crystal; space group; theory; energy of formation [eV per atom]; experimental value
Sr₂CuO₂Cl₂; No. 139; r²SCAN+rVV10; -2.5; -
CsAuSe₃; No. 15; vdW-DF3-opt2; -0.5; -
Na3Sc2V3O12; Ia-3d; r2SCAN; -2.9; -
ZrSnF₆; No. 225; r²SCAN+rVV10; -3.4; -
Mg2CrReO6; R3; r²SCAN+rVV10; -2.4; -
V₂O₅; No. 129; r²SCAN+U; -2.3; V2O5 (Pmmn): formation enthalpy = -370.6 kcal/mol (298.15 K)
CsBaAuC4; I4mm; HSE06; 0.2; -
MnPt; P4/mmm; PBE; -0.5; -